| Formula | Space group | Case | Method | Remark | Result |
|---|---|---|---|---|---|
| C | Fd-3m | W on C's site, net spin 1 μB at charge +1 and 2 μB at charge 0 | hybrid DFT (HSE06) | such values missed their lab check | relaxation energy (charge +1, from the geometry of charge 0) 0.07 eV; Huang Rhys factor (charge +1, from the geometry of charge 0) 1.0; effective phonon energy (charge +1, along the +1/0 configuration coordinate) 69 meV; relaxation energy (charge 0, from the geometry of charge +1) 0.08 eV; Huang Rhys factor (charge 0, from the geometry of charge +1) 1.1; effective phonon energy (charge 0, along the +1/0 configuration coordinate) 78 meV |
| ordered Hf0.5Zr0.5O2 | Pc, #7 | oxygen divacancy, on the O site with 2 Hf + 1 Zr neighbours at a mean 2.11 Å and the O site with 2 Hf + 2 Zr neighbours at a mean 2.19 Å, net spin 1 μB at charge +3 and 0 μB at charge +2, in a metastable form at charge +3 | DD-r²SCAN | one charge is never the lowest (negative U); the pair isn't bound at some charges; such values missed their lab check | relaxation energy (charge +3, from the geometry of charge +2) 1.02 eV; Huang Rhys factor (charge +3, from the geometry of charge +2) 29; effective phonon energy (charge +3, along the +3/+2 configuration coordinate) 29 meV; relaxation energy (charge +2, from the geometry of charge +3) 0.99 eV; Huang Rhys factor (charge +2, from the geometry of charge +3) 27; effective phonon energy (charge +2, along the +3/+2 configuration coordinate) 29 meV |
| hexagonal boron nitride | - | boron-site vacancy, net spin 2 μB at charge -1 and 1 μB at charge -2 | HISS | such values missed their lab check | relaxation energy (charge -1, from the geometry of charge -2) 1.45 eV; relaxation energy (charge -2, from the geometry of charge -1) 0.86 eV |
| sinoite (disilicon dinitride oxide) | - | cobalt-for-silicon substitution, net spin 6 μB at charge +1 and 5 μB at charge 0 | hybrid DFT (HSE06) | from an extrapolated curve; such values missed their lab check | relaxation energy (charge +1, from the geometry of charge 0) 0.61 eV; Huang Rhys factor (charge +1, from the geometry of charge 0) 12 |